Computed values

Compound; Method; ρ_calc [g/cc]; Cohesive energy (E_coh) [eV per atom]; DOS(EF) [per eV per atom]
MAB phase Mo2AlB2; r²SCAN; 7.23; 5.91; 0.372